Calculated properties

At the mBEEF level, Ni2RhAl3 (P3m1, no. 156) shows a DOS within ~0.2 eV of E_F of 0.514 states/eV per atom.
According to r2SCAN+D3(BJ), C48H20I4 (P-1, no. 2) (remark: doubtful) has a directional harmonic mean hole mass ⟨1/m_h*⟩⁻¹ of 4.287 m_e.